Computed values

Formula, Symmetry, Method, Result
Li2(B2H7)(BH4), P1, DFT-r2SCAN, magnetization M 0.00 μ_B/atom
zinc-blende PdH, -, r2SCAN+rVV10, heat of formation -0.12 eV/atom